At the HSE06 ΔSCF on r²SCAN+rVV10 geometries level, a surface Zr atom (bonded to 6 O, and to O of the adsorbate; 1.3 Å below the adsorbate-free surface's top heavy atom) beside the adsorbed product of the step O-HfCl3* + H2O → O-HfCl2(OH)* + HCl (earlier: HfCl4 binds at O-H and loses Cl as HCl) on hydroxyl-covered monoclinic ZrO2(-111) with a bridging OH density of 4.5 × 10¹⁴ cm⁻² (coverage 0.75 per nm²) (remark: its lab check passed, but had no case like this; the product may have lower forms; less sure for a transition metal in a compound) shows a Zr 3d5/2 binding energy shift relative to the substrate peak of 0.11 eV.